Computed values

PBEsol on HSE06 geometries gives a carbon–vacancy defect pair (C$_{B}$–V$_{B}$) in boron nitride (F-43m) (charge 0, spin 1, about Cs symmetry, nucleus: B with 4 N at 1.52 to 1.59 Å, 3.05 Å from the atom with the most spin, mean of 2 alike) an isotropic ¹¹B hyperfine coupling a of -5.28 MHz, an axial ¹¹B hyperfine coupling b (A∥ = a + 2b) of 1.28 MHz, a quadrupole coupling eQVzz/h of ¹¹B of -0.45 MHz and a net spin on the atom (in its Voronoi cell) of 0.002 electrons.